Relaxed structures from a DFT study of the reaction Ru(acac)2(CO)2* + O* → Ru(acac)(CO)2* + CH3C(O)2CHC(CH3)O* on Ru(10-15) precovered with 5.9 O per nm²

They can include metastable forms and reference structures, such as a clean host or a free molecule. Learned potentials proposed many of the starting structures, and made any amorphous part.

A slab (O10Ru100), relaxed in rev-vdW-DF2 with the first 50 atoms held:
110
Lattice="14.2115 0 0 -6.4626 11.9131 0 0 0 25" pbc="T T F"
Ru 7.378 0.919 6
Ru 6.086 3.301 6
Ru 4.793 5.684 6
Ru 3.501 8.067 6
Ru 2.208 10.449 6
Ru 0.273 0.148 6.134
Ru -1.02 2.53 6.134
Ru -2.312 4.913 6.134
Ru -3.605 7.296 6.134
Ru -4.897 9.678 6.134
Ru 4.793 1.058 6.803
Ru 3.501 3.441 6.803
Ru 2.208 5.824 6.803
Ru 0.916 8.206 6.803
Ru -0.377 10.589 6.803
Ru 11.899 0.287 6.937
Ru 10.607 2.67 6.937
Ru 9.314 5.053 6.937
Ru 8.022 7.435 6.937
Ru 6.729 9.818 6.937
Ru 2.208 1.198 7.607
Ru 0.916 3.581 7.607
Ru -0.377 5.963 7.607
Ru -1.669 8.346 7.607
Ru -2.962 10.729 7.607
Ru 9.314 0.427 7.741
Ru 8.022 2.81 7.741
Ru 6.729 5.192 7.741
Ru 5.437 7.575 7.741
Ru 4.144 9.957 7.741
Ru -0.377 1.338 8.411
Ru -1.669 3.72 8.411
Ru -2.962 6.103 8.411
Ru -4.254 8.485 8.411
Ru -5.547 10.868 8.411
Ru 6.729 0.567 8.544
Ru 5.437 2.949 8.544
Ru 4.144 5.332 8.544
Ru 2.852 7.714 8.544
Ru 1.559 10.097 8.544
Ru 11.25 1.477 9.214
Ru 9.957 3.86 9.214
Ru 8.665 6.242 9.214
Ru 7.372 8.625 9.214
Ru 6.08 11.008 9.214
Ru 4.144 0.706 9.348
Ru 2.852 3.089 9.348
Ru 1.559 5.471 9.348
Ru 0.267 7.854 9.348
Ru -1.026 10.237 9.348
Ru 8.677 1.618 10.018
Ru 7.381 4.017 10.023
Ru 6.106 6.381 10.026
Ru 4.779 8.769 10.022
Ru 3.48 11.138 10.02
Ru 1.554 0.838 10.095
Ru 0.269 3.236 10.128
Ru -1.022 5.611 10.121
Ru -2.319 7.998 10.129
Ru -3.604 10.359 10.129
Ru 6.057 1.738 10.805
Ru 4.743 4.11 10.822
Ru 3.482 6.519 10.819
Ru 2.202 8.898 10.797
Ru 0.908 11.292 10.785
Ru 13.141 0.984 10.939
Ru 11.851 3.348 10.923
Ru 10.604 5.733 10.937
Ru 9.294 8.13 10.926
Ru 7.992 10.505 10.94
Ru 3.513 1.928 11.646
Ru 2.191 4.284 11.597
Ru 0.886 6.641 11.64
Ru -0.416 9.042 11.647
Ru -1.674 11.411 11.628
Ru 10.625 1.15 11.787
Ru 9.284 3.502 11.781
Ru 7.964 5.859 11.818
Ru 6.713 8.245 11.78
Ru 5.527 10.708 11.763
Ru 0.847 2.034 12.348
Ru -0.437 4.365 12.343
Ru -1.703 6.793 12.343
Ru -3.013 9.153 12.366
Ru -4.282 11.512 12.351
Ru 6.758 3.577 12.466
Ru 5.402 6.067 12.48
Ru 2.703 10.826 12.649
Ru 8.045 1.307 12.684
Ru 4.133 8.272 12.687
Ru 11.349 4.587 13.101
Ru 9.981 6.933 13.081
Ru 12.654 2.167 13.195
Ru 1.57 8.564 13.223
Ru 8.703 9.464 13.172
Ru 0.271 10.952 13.235
O 2.448 1.337 13.282
Ru 5.55 1.323 13.321
Ru 2.784 6.253 13.311
O 4.442 10.129 13.336
Ru 7.387 11.678 13.325
Ru 4.238 3.861 13.399
O 9.721 0.621 13.535
O 8.381 3.096 13.577
O 5.865 7.727 13.566
O 8.459 6.112 13.744
O 12.903 0.984 14.573
O 4.781 2.415 14.575
O 3.224 5.007 14.588
O 7.851 10.26 14.608
